Calculated properties

r2SCAN meta-GGA gives LiGe2N3 (Cmc21) a formation energy of -0.5 eV/atom. r2SCAN meta-GGA predicts that Lu2CoGa4Ge2 (I4/mmm, No. 139) has a shear modulus of 57 GPa and a Young's modulus of 144 GPa. RPA, on RPBE's structures gives the (0001) surface plane of Ac3Pt8In (R3m, No. 160) an adsorption energy of H in the RPA of -0.95 eV, an adsorption energy of CO in the RPA of -2.05 eV and an adsorption energy of H less that of CO in the RPA of 1.11 eV. the study of a defect (r²SCAN, against HSE06's band edges) predicts that Al_i in La3YO6 (R-3, No. 148) has a defect's formation energy in mid-gap, under the growth that favours it of -0.56 eV and an interstitial's formation energy in mid-gap, from its element of -0.99 eV. the study of adsorption in HSE06+D4 (starting from r²SCAN's structures) predicts that the (10-12) surface plane of HfZr2C3 (P-3m1, No. 164) has an adsorption energy of H by HSE06+D4 of -0.80 eV, an adsorption energy of OH by HSE06+D4 of 0.03 eV and an adsorption energy of H less that of OH by HSE06+D4 of -0.83 eV. r²SCAN+rVV10 predicts that KClO4 (Pnma) has a magnetic moment of 0.0 μB/atom. r2SCAN meta-GGA gives orthorhombic tungsten hemicarbide a magnetic moment of 0.0 μB/atom. r2SCAN meta-GGA gives NaErP2S6 (P-1, No. 2) a density of 3.30 g/cm³ and an energy above competing phases of -29 meV/atom. r²SCAN+rVV10 gives the (111) surface of Co2NbGa (Fm-3m) a work function of 4.8 eV. r2SCAN meta-GGA gives Ti3CO2 (Fddd) a shear modulus of 133 GPa and a Young's modulus of 334 GPa. r2SCAN meta-GGA gives Ca4TeS3 (I4/mmm, No. 139) a volume of 26 Å³/atom. G0W0 from r²SCAN gives SiSeS (P2_1/c, No. 14) (start: r²SCAN) a least direct gap by G0W0 from r2SCAN of 4.50 eV and an excess of the least direct gap over the band gap by G0W0 from r2SCAN of 0.04 eV.